We ran LC-ωPBE-D3(BJ)/SMD//B3LYP-D4 on the aqueous cleavage of the Mo-N bond of MoO2(OH)-NHMoO2OH (a cluster model of the oxidised surface of a nitride of Mo) by OH⁻ (3 further explicit waters, etchant at 1 mol/L, hydrolysis) (remark: this method missed its lab check; includes the metal's uptake of water; the metal may hold too few waters; forms with a further bridge, which can be much lower, were left out) and found that its reactant-complex free energy at 25 °C, referenced to the free reactants is -79.1 kJ mol⁻¹, its activation free energy ΔG‡ for breaking the Mo-N bond at 25 °C (referenced to infinitely separated reactants) is -74.5 kJ mol⁻¹ and its relative Gibbs energy of the post-reaction complex (25 °C, separated reactants as zero) is -148.5 kJ mol⁻¹.
When C on Si's site with added H near the interface of SiO2 on Si(001) (model 3) (3.6 Å into the Si from interface 1) is calculated with DFT-HSE06 (remark: one site in one model; this method missed its lab check), the A_iso(29Si) of the atom with the highest spin population, q = 0 is -197.1 MHz.